First-principles data

Task: estimate the r2SCAN+D3(BJ)-ATM result for a neutral missing aluminum atom in orthorhombic Na$_3$AlAs$_2$ (#72) (supercell size: 48 atoms).
Answer: total magnetization of the cell 2.999 Bohr magnetons and largest local magnetic moment (spin contribution) 0.335 Bohr magnetons

Q: What does r²SCAN give for hexagonal Y$_3$CuAl$_5$ (#189)?
A: The a is 6.987 Å, the lattice parameter c is 4.315 Å, the calculated density is 4.235 g cm⁻³, the average nearest-neighbor distance is 2.765 Å and the shortest interatomic distance is 2.707 Å.